Computed values

r2SCAN+D3(BJ) gives Mg2SnPbO4 in I4mm, #107 (remark: doubtful: it includes the strain energy of another functional's geometry) an enthalpy of mixing ΔH_mix from the I4mm end members Sn3PbO4 and Mg3PbO4 of 18.55 meV/atom.